Task: estimate the PBEsol on rescaled r2SCAN geometries result for the Si-C pair (Si on Cu's site and interstitial C) in Cu (Fm-3m) (108-site supercell, 4.04 Å apart, sharing 1 host neighbour, C beside 6 Cu) (remark: not checked against measurements).
Answer: pair binding energy (positive when binding is favorable) 0.005 eV